Computed values

reaction Mo(N(CH3)2)* + H* → Mo* + HN(CH3)2* on Si-terminated Mo3Si(110) by r²SCAN+rVV10//rev-vdW-DF2 (remark: this method puts whole depositions too far uphill) -> reaction energy (each species adsorbed separately) 0.25 eV
fully strained Al0.25Ga0.75N on (0001) GaN, Ga atom (bonded to 3 N at 1.93 to 1.94 Å; 2.0 Å from the defect's centre; 1.6 Å into the GaN from the interface at the N face (000-1) of GaN) at an N vacancy (charge +1; 0.9 Å into the GaN from the interface at the N face (000-1) of GaN) in a stack by r²SCAN ΔSCF on HSE06 geometries (remark: atoms' shifts narrowly missed their lab check; one small model of the interface; the alloy is an ordered stand-in) -> core-level Ga 2p binding-energy shift (relative to the mean line inside the GaN without the defect) 0.47 eV
amorphous In-Ga-Zn-O (In:Ga:Zn = 1:2:1), O atom (bonded to 2 Ga and 1 Zn; 2.83 Å from the defect) at an O vacancy (charge +2; the missing O was bonded to 1 In, 2 Ga and 1 Zn; nearest metals Ga at 2.4 Å, Zn at 2.5 Å, In at 2.5 Å, Ga at 2.8 Å and Ga at 3.6 Å) by DFT (r2SCAN) (remark: not checked against measurements; a learned potential made the glass; without the cell's charged background, about 0.2 eV higher per unit of positive charge; with the core hole its sign may differ) -> initial-state O 1s binding-energy shift (relative to its element's mean in the defect-free film) 0.24 eV, initial-state O 1s binding-energy shift (relative to the same atom without the defect) 0.14 eV
AlH(Me-amd) adsorbed on the Ru(0001) surface, Me-amd: N,N'-dimethylacetamidinate by rev-vdW-DF2 -> Al-H bond length within the adsorbate 1.89 Å
dissociative electron ionisation of an isolated AsOCl molecule giving neutral AsCl, O⁺ and 2 outgoing electrons by ωB97M-V//ωB97X-D3(BJ) (remark: not checked against measurements) -> thermochemical threshold energy at 0 K 18.91 eV
amorphous In-Ga-Zn-O (In:Ga:Zn = 4:1:1), Ga atom (with a share of the trapped electrons; neighbours O at 1.86, 1.86 and 1.92 Å; nearest metal In at 2.61 Å; 2.62 Å from the defect) at an O vacancy holding one H (charge -1; as H on metal; the missing O was bonded to 3 In and 1 Ga; nearest metals In at 2.2 Å, In at 2.2 Å, Ga at 2.6 Å, In at 2.9 Å and In at 3.0 Å) by HSE06 ΔSCF on r²SCAN geometries (remark: not checked against measurements; a learned potential made the glass; metals trap two of the electrons, and in HSE06 such forms are almost never as stable as charge +1; includes a lasting rearrangement of the glass; without the cell's charged background, about 0.2 eV higher per unit of positive charge) -> core-level Ga 2p binding-energy shift (relative to its element's mean in the defect-free film) -0.24 eV
amorphous In-Ga-Zn-O (In:Ga:Zn = 5:1:6), In atom (bonded to 6 O; to 5 O without the defect; 3.78 Å from the defect) at an O vacancy holding one H (charge -1; as H on metal; the missing O was bonded to 3 In; nearest metals In at 1.9 Å, In at 2.2 Å, In at 2.4 Å, In at 2.5 Å and Ga at 3.6 Å) by LAK on r²SCAN geometries (remark: such values missed their lab check, which had only other elements; a learned potential made the glass; it may ionize in a larger cell; metals trap two of the electrons, and in HSE06 such forms are almost never as stable as charge +1; includes a lasting rearrangement of the glass) -> quadrupole coupling C_Q of ¹¹⁵In -123 MHz
melt-quenched amorphous InGaZnO4 (quench rate 270 K/ps), In atom (neighbours O at 2.02, 2.07, 2.09, 2.25, 2.31 and 2.52 Å; nearest metal Ga at 3.00 Å; 4.8 Å from the defect) at an O vacancy holding one H (charge 0; as H on metal; the missing O was bonded to 1 In, 1 Ga and 2 Zn; nearest metals Ga at 1.9 Å, Zn at 2.4 Å, Zn at 2.5 Å, In at 2.9 Å and Ga at 3.4 Å) by LAK on r²SCAN geometries (remark: a learned potential made the glass; this form is never the stable one in HSE06) -> net s spin on the atom (in its PAW sphere) -0.001 electrons, net p spin on the atom (in its PAW sphere) -0.002 electrons, net d spin on the atom (in its PAW sphere) -0.001 electrons
Rh_5/RuAl(110) (clean surface), most stable cluster geometry obtained, surface reaction not included by DFT-PBEsol (remark: the same calculation in r2SCAN+rVV10 missed its lab check; a larger cell may hold a lower, longer shape) -> binding energy per atom against isolated adatoms (positive if bound) 0.38 eV, energy to detach one atom as an isolated adatom 0.74 eV, energy per atom relative to the bulk metal 0.57 eV, binding energy per atom against free atoms (positive if bound) 6.10 eV, energy to split into adsorbed clusters of 3 and 2 atoms 0.51 eV
adlayer of iPr-dad on Al/Ni-terminated NiAl(110), 1.64 nm² cell, iPr-dad: 1,4-diisopropyl-1,4-diazabutadiene by optB88-vdW//rev-vdW-DF2 (remark: not checked against measurements; at best metastable in rev-vdW-DF2; a forced packing, past saturation) -> mean adsorption energy per adsorbate (negative if bound) (3.0 per nm²) -0.43 eV
monoclinic hafnium dioxide (space group P2_1/c, no. 14), (V(O) + Mg(Hf)) complex, charge +1, spin 1/2, on the O site with 3 Hf at a mean 2.08 Å, about C1 symmetry, nucleus: O with 1 Mg at 2.18 Å and 2 Hf at 2.18 to 2.28 Å, with the most spin by PBEsol on HSE06 geometries (remark: this charge is never the stable one) -> isotropic ¹⁷O hyperfine coupling a -23.2 MHz, axial ¹⁷O hyperfine coupling b (A∥ = a + 2b) -89.9 MHz, quadrupole coupling eQVzz/h of ¹⁷O -9.60 MHz, net spin on the atom (in its Voronoi cell) 0.608 electrons
gas-phase reaction [In(SH)3]2 → 2 In(SH)3 by CCSD(T)//PBE0-D3(BJ) (remark: not checked against measurements) -> dissociation enthalpy at 298 K 114.4 kJ/mol
chlorine-passivated silicon (001) 2×1 surface having SB steps with rebonded edge atoms, reaction H(g) + Cl* → HCl(g) (abstraction by a radical) at a surface Si atom that is rebonded to a step, A = 4.73 nm² per surface cell by r²SCAN+rVV10 (remark: not checked against measurements) -> adsorption energy before reaction (negative if bound) -0.06 eV, reaction energy (from the separated reactants to the separated products) -0.37 eV, reaction energy (from the separated reactants to the adsorbed products, before desorption) -0.50 eV, desorption energy of the gaseous product 0.13 eV
cubic boron arsenide, Cu(i) by HSE06 + a hydrogenic model with r²SCAN's band mass (remark: a lower state may be missing; less sure for a partly filled d or f shell; this method missed its lab check) -> transition level above valence band (+1/0) 1.78 eV, transition level below conduction band (+1/0) 0.05 eV
single Al atom adsorbed on suspended single-layer black phosphorus by hybrid DFT (HSE06) (remark: not checked against measurements) -> formation energy when neutral (from fcc Al) 1.67 eV
interstitial Se inside the layer in free-standing monolayer WSSe (Janus 2H) by r²SCAN+rVV10 (remark: the same atoms are lower as another defect; such values missed their lab check) -> transition level above valence band (0/-1) 2.07 eV, transition level below conduction band (0/-1) -0.22 eV, transition level relative to the vacuum level (0/-1) -3.60 eV, transition level above valence band (-1/-2) 2.36 eV, transition level below conduction band (-1/-2) -0.51 eV, transition level relative to the vacuum level (-1/-2) -3.31 eV